First-principles data

KCu₂F₅ (C2/c); HSE06; calculated E_gap 4.56 eV
CaSc₂VO₆ (P1); HSE06; calculated E_gap 3.05 eV